First-principles data

Formula, Space group, Case, Functional, Remark, Result
thallium-doped SiGe (F-43m) with a dopant concentration of 3.7×10²⁰ atoms/cm³ (1.56% of the silicon replaced), -, "neutral dopants arranged periodically in an ordered alloy, fixed undoped r2SCAN cell, without spin-orbit interaction", LAK on r2SCAN geometries, not checked against measurements, shift on doping of the lowest level into which the valence band edge splits -0.353 eV; spectral weight of the lowest level into which the valence band edge splits 25 %; shift on doping of the second-lowest level into which the valence band edge splits 0.181 eV; spectral weight of the second-lowest level into which the valence band edge splits 74 %
alpha-quartz GeO2, P3121, Au on Ge's site, r2SCAN with HSE06 band edges, -, zero phonon line (electron capture at charge 0) 2.89 eV; relaxation energy (electron capture at charge 0) 0.74 eV; mean phonon energy (electron capture at charge 0) 73 meV; lower bound on the Huang Rhys factor (electron capture at charge 0) 10.2; classical barrier to nonradiative capture (electron capture at charge 0) 1.57 eV; emission width at 300 K (electron capture at charge 0) 0.58 eV
gaseous Sb(CF3)Cl2, -, name: dichloro(trifluoromethyl)antimony, G0W0@ωB97X-D3(BJ)//ωB97X-D3(BJ), not checked against measurements, "binding energy of occupied level 2 (counted from the highest, with levels of like energy grouped) 12.0 eV; binding energy of occupied level 3 (counted from the highest, with levels of like energy grouped) 12.1 eV; binding energy of occupied level 4 (counted from the highest, with levels of like energy grouped) 12.3 eV; binding energy of occupied level 5 (counted from the highest, with levels of like energy grouped) 13.1 eV; binding energy of occupied level 6 (counted from the highest, with levels of like energy grouped) 13.4 eV; binding energy of occupied level 7 (counted from the highest, with levels of like energy grouped) 14.1 eV"
non-crystalline In–Ga–Zn oxide with [In]:[Ga]:[Zn] = 3:2:1, -, "O atom (neighbours Zn at 1.99 Å (which has 4 O), In at 2.16 Å (5 O), In at 2.17 Å (6 O), In at 2.46 Å (3 O); 2.4 Å from the defect) at an O vacancy (charge 0; the missing O was bonded to 3 In and 1 Ga; nearest metals In at 1.4 Å, Ga at 2.1 Å, In at 2.3 Å, In at 2.6 Å and Zn at 3.3 Å)", LAK with a full core hole on r2SCAN geometries, such values missed their lab check; a learned potential made the glass; it may ionize in a larger cell, shift of the onset of the O K-edge absorption (relative to the same atom without the defect) -0.08 eV; shift of the centroid of the O K-edge absorption (relative to the same atom without the defect) -0.14 eV
amorphous Ga-Zn oxide (Ga:Zn = 5:1), -, "O atom (bonded to 4 Ga at 1.87 to 2.20 Å), defect-free, quenched sample 4", HSE06 on r2SCAN geometries, "such values missed their lab check; a learned potential made the glass; the sign means little, as η is near 1", quadrupole coupling C_Q of ¹⁷O -3.19 MHz
Mo_Ni substitutional defect at the (101) twin boundary in MnP-type NiSi, -, Γ = 1/1.01 atoms/nm², RPBE, not checked against measurements; the fracture surfaces are metastable, Rice-Wang change in the work of separation per solute atom (negative if embrittling) (solute left where the cleavage finds it) -0.62 eV
AlN, -, "Ge–Hf defect pair (Ge_Al–Hf_Al), charge 0, atom: Hf with 4 N at 2.00 to 2.11 Å, part of the defect", DFT-r2SCAN, -, Bader charge of Hf (ground state) 2.22 e
amorphous InGaZnO₄ bearing 6.9 OH groups per square nanometer, -, "surface In atom (bonded to 5 O; 3.8 Å below the adsorbate-free surface's top heavy atom) beside the adsorbed product of the step O-H* + O-AlMeCl* → (O)2AlCl* + CH4 (earlier: AlMe2Cl monomer binds at O-H and loses Me as CH4), at a coverage of 0.86/nm²", r2SCAN ΔSCF on r2SCAN+rVV10 geometries, "its lab check passed, but had no case like this; one small patch, and a learned potential made the glass; the surface is metastable, as it has a lower form; the product may have lower forms", core-level In 3d5/2 binding-energy shift (relative to the substrate's own line) 0.22 eV; initial-state part of the In 3d5/2 shift (relative to the substrate's own line) 0.19 eV; final-state (screening) part of the In 3d5/2 shift (relative to the substrate's own line) 0.03 eV
bare NiAl(110), -, "ordered monolayer of the carboxylic acid C7H5F9O2 (R-COOH → RCOO* + ½ H2, R = 1H,1H,2H,2H-perfluorohexyl), 2.47 molecules per nm², 2 per cell", BEEF-vdW on rev-vdW-DF2 geometries, not checked against measurements, "reaction energy per molecule (from the uncoated surface and the gas, negative if favourable) -1.79 eV; work function of the uncoated surface 4.89 eV"
low quartz (SiO₂), -, "Bi substituting for Si, charge 0, spin 1/2, about C1 symmetry, nucleus: O with 2 Si at 1.59 to 1.60 Å, 2.54 Å from the atom with the most spin", r2SCAN on HSE06 geometries, -, quadrupole coupling eQVzz/h of ¹⁷O -4.89 MHz; net spin on the atom (in its Voronoi cell) 0.016 electrons
Nb adatom on single-layer 1T-SnS₂, -, -, transition-state theory on r2SCAN+rVV10, this method missed its lab check on barriers; a lower route may have been missed, rate per path of hopping in the easiest direction (25 °C) 3.5e-07 s⁻¹; rate per path of hopping in the easiest direction (100 °C) 0.0027 s⁻¹; rate per path of hopping in the easiest direction (250 °C) 71 s⁻¹; rate per path of hopping in the easiest direction (400 °C) 20000 s⁻¹
the reaction Cu(Cp)* + H* → Cu* + CpH* on Al/Cu-terminated θ-CuAl2(101), -, -, harmonic transition-state theory on optB88-vdW//rev-vdW-DF2, "the same calculation in rev-vdW-DF2 missed its lab check on barriers; the saddle is only one stage's, and another may be higher; DFT didn't follow the whole path", "log10 of the forward rate constant in s⁻¹ (200 °C, per site at unit coverages) 3.4; log10 of the forward rate constant in s⁻¹ (300 °C, per site at unit coverages) 5.1; log10 of the forward rate constant in s⁻¹ (400 °C, per site at unit coverages) 6.4; log10 of the backward rate constant in s⁻¹ (300 °C, per site at unit coverages) 11.0"
bare hexagonal La2O3(0001), -, "surface O atom (bonded to O and 3 La; 1.5 Å below the adsorbate-free surface's top heavy atom) beside reacted XeF2 (split into Xe (on La) and 2 × F (on La)), coverage 0.83 per nm²", PBEsol ΔSCF on r2SCAN+rVV10 geometries, "its lab check passed, but had no case like this; other products may be lower; a little less sure, as it converged slowly", "core-level O 1s binding energy (from the vacuum level of the adsorbate-free surface, calibrated to one measured line) 536.32 eV"
"HCN* dissociation into CH* + N* on ScSi(010) (Sc/Si termination, c < a < b setting)", -, -, harmonic transition-state theory on RPBE//rev-vdW-DF2, a lower minimum than the products' lies just after the saddle, "log10 of the backward rate constant in s⁻¹ (300 °C, per site at unit coverages) 3.1"
gas-phase ion-pair formation e⁻ + AsMe2(NiPr2) → AsMe(NiPr2)⁺ + CH3⁻ + e⁻, -, -, PBE0-D3(BJ)//ωB97X-D3(BJ), not checked against measurements, thermochemical threshold energy at 0 K 8.72 eV
reaction Ru(acac)2(CO)₂* → Ru(acac)(CO)₂* + acac* on Ru(0001) precovered with 4.4 C₂H₅ per nm², -, "1.59 nm² cell, acac: acetylacetonate", optB88-vdW//rev-vdW-DF2, "the same calculation in rev-vdW-DF2 missed its lab check on clean surfaces' barriers; the layer rearranges into a higher form than its reference, and a lower one may exist; the search may have missed a lower arrangement of the layer; a lower path may have been missed; any barrier to entering the layer is left out", energy of the transition state relative to the gas-phase reactant -0.36 eV
Σ99 (771)[1-10] symmetric tilt grain boundary in rock-salt MgO, -, -, DFT-HSE06, not checked against measurements; a lower structure may exist; may depend on the cell's size, grain boundary energy 1.735 J/m²
surface reaction Al(N(CH₃)₂)2F(ads) → Al(N(CH₃)₂)F(ads) + N(CH₃)₂(ads) on Ni₂Al₃(10-11) with Al termination, -, -, RPBE//rev-vdW-DF2, -, activation barrier from the adsorbed reactant 0.85 eV; energy of the transition state relative to the gas-phase reactant -1.08 eV
3-layer stack of BN in Ab Ba Ab stacking, -, "site letters run upward through the stack, cations lowercase and anions uppercase", optB86b-vdW, not checked against measurements; this method probably binds layers somewhat too strongly, interlayer binding energy (per interface) 24.81 meV/Å²
gaseous NiH(iPr-amd), -, "name: (N,N'-diisopropylacetamidinato)hydridonickel", binary-encounter-Bethe (BEB) theory on G0W0 levels//ωB97X-D3(BJ), not checked against measurements, peak total electron-impact ionization cross section 29.7 Å²; electron energy at the peak of the ionization cross section 82 eV
GaP, -, "S–H defect pair (S_P–Hᵢ), charge 0, atom: S with 3 Ga at 2.37 Å, part of the defect", HSE06 ΔSCF on r2SCAN geometries, "such values missed their lab check, which had only other elements; one k-point can split like atoms by about 0.3 eV", core-level S 2p binding-energy shift (relative to S on P's site at charge +1) -0.80 eV
stibnite Sb₂S₃, -, interstitial Ti, DFT-HSE06, a lower state may be missing; less sure for a partly filled d or f shell; the guest may have taken a host atom's site; this method missed its lab check, transition level above valence band (+3/0) 1.20 eV; transition level below conduction band (+3/0) 0.64 eV
"HfO₂:Sc (Pca2₁, 6.25% cation-site substitution, 1.56% of O sites vacant for charge balance)", -, "Hf₃₀Sc₂O₆₃ SQS (one configuration), (001) film strained biaxially by -2%, collective polarization reversal with role reversal of polar and spacer layers", DFT-PBEsol, the same calculation in r2SCAN+rVV10 missed its lab check; real films switch at far lower fields, intrinsic coercive field from the path's steepest slope (forward) 15.0 MV/cm; intrinsic coercive field from the path's steepest slope (backward) 14.0 MV/cm
non-crystalline In–Ga–Zn oxide with [In]:[Ga]:[Zn] = 1:3:6, -, "Zn atom (bonded to 4 O; 3.10 Å from the defect) at interstitial H (charge -1; as H on metal; nearest metals Zn at 1.6 Å, Zn at 1.7 Å, Zn at 2.9 Å, Zn at 3.1 Å and Zn at 3.2 Å)", DFT-r2SCAN, such values missed their lab check; a learned potential made the glass; usually not the lowest form at this charge; includes a lasting rearrangement of the glass, quadrupole coupling C_Q of ⁶⁷Zn 15.4 MHz; field-gradient asymmetry η 0.37